Computed values

## RuIr3 (space group No. 44)
DFT-LDA results
calculated band gap: 0.00 eV

## Co3Nb (space group No. 194)
DFT (PBE) results
lattice constant a: 5.167 Å
lattice constant c: 4.144 Å